Calculated properties

| Crystal | Symmetry | Case | Functional | Remark | Result |
|---|---|---|---|---|---|
| rock-salt TiN | Fm-3m | Sn substituting for Ti, 1 in 16 | PBEsol | doubtful: it includes the strain energy of another functional's geometry | energy of substitution 6.59 eV |
| CdMg<sub>2</sub>Zn<sub>2</sub>Te<sub>5</sub> | #6 | - | LDA | doubtful: it includes the strain energy of another functional's geometry | formation energy from the elements -0.54 eV atom⁻¹ |